DFT results

DFT (r2SCAN) predicts that Al₉Si₂O₁₆(BO₃) [Cm] has a refractive index for light polarized at θ = 50° from z and φ = 180° from x of 1.631, a refractive index for light polarized at θ = 40° from z and φ = 0° from x of 1.646 and a refractive index for light polarized along the b axis of 1.657.
r²SCAN with HSE06 band edges predicts that magnesium at the indium position (MgIn) in Ba₂InGaO₅ [Imma] (in the growth that favours it most) has a formation energy at the VBM for charge state 0 of 1.24 eV.
r²SCAN+SOC predicts that CuMnNbS4 [Imma] has a MAE density of 0.024 MJ/m³ and a magnetocrystalline anisotropy energy of 0.019 meV per magnetic atom.
hybrid DFT (HSE06) predicts that Na4PtO4 [C2/m] has a calculated smallest direct band-gap energy Eg,dir of 1.54 eV.
DFT (r2SCAN) predicts that Rb₃LiOsO₄ [C2/c] has a Vzz(Os) of 27.9 ×10²¹ V/m² and an EFG asymmetry parameter η at the Os site of 0.30.
r²SCAN+rVV10 predicts that RbGdCdSe3 [Cmcm] has an antiferromagnetic-to-paramagnetic transition temperature of 2.3 K, a mean-field critical temperature of 6.6 K, an energy span of the magnon dispersion of 0.48 meV and a speed of the fastest magnons of 0.25 km/s.
hybrid DFT (HSE06) predicts that F on Se's site in Ag3SbSe2S2 [C2] has a trap level Et − Ev (1+/1-) of 0.89 eV and a trap depth Ec − Et (1+/1-) of 0.19 eV.
hybrid DFT (HSE06) predicts that a pair made of carbon at the sulfur position and a missing sulfur atom (CS–VS) in 2H-tungsten disulphide has a binding energy of the complex for Fermi level at the conduction band minimum (isolated defects minus complex) of 0.15 eV.